Formula & Space group & Theory & Average interband ε₂ between 800 and 2500 nm \\
\hline
La2PtSi & P21/m, monoclinic & DFT (r2SCAN) & 30 \\
Nb3GeC & Cmcm & DFT (r2SCAN) & 41 \\
Ru2TaGe & I4/mmm & DFT (r2SCAN) & 6.1 \\
Hf2PdP2 & P63/mmc & DFT (r2SCAN) & 33 \\
HfPd6Ga & P4/mmm, tetragonal & DFT (r2SCAN) & 24 \\
TiMn2C & P4/nmm, tetragonal & DFT (r2SCAN) & 18 \\
InNb3S6 & P63/mcm, hexagonal & DFT (r2SCAN) & 7.0 \\
Ba2Pd6InSn & C2/m & DFT (r2SCAN) & 25 \\
Ac5TlAl5 & P-6m2, hexagonal & DFT (r2SCAN) & 45 \\
MgZr9In2 & P4/mmm, tetragonal & DFT (r2SCAN) & 51 \\
Nb3PdCu & I4mm & DFT (r2SCAN) & 44 \\
PrAg2Si2 & I4/mmm, tetragonal & DFT (r2SCAN) & 24 \\
ScMoB4 & Immm, orthorhombic & DFT (r2SCAN) & 21 \\
FeNi2GaN & P4/mmm, tetragonal & DFT (r2SCAN) & 26 \\
La4RhPSe2 & P2/m, monoclinic & r2SCAN+rVV10 & 10 \\
SrCdBi2 & I4/mmm, tetragonal & r2SCAN+rVV10 & 6.3 \\